Simulation summary

r2SCAN+rVV10 predicts that a TiC(001)/P4mm-BaTiO3(001)/TiC(001) capacitor under short-circuit boundary conditions (16 cation planes thick, ending in TiO2 below and BaO above, rock-salt TiC strained to fit the film, abrupt single-domain model, polarized toward the top interface, at the interface that the polarization points toward) (remark: not checked against measurements; the electrode is strained by up to 8.2%) has an areal density of contacts from the film's Ba to the electrode's Ti of 31.8 per nm², a shortest length of contacts from the film's Ba to the electrode's Ti of 3.16 Å, a mean length of contacts from the film's Ba to the electrode's Ti of 3.92 Å, an areal density of contacts from the film's Ba to the electrode's C of 12.7 per nm², a shortest length of contacts from the film's Ba to the electrode's C of 3.47 Å and a mean length of contacts from the film's Ba to the electrode's C of 3.47 Å.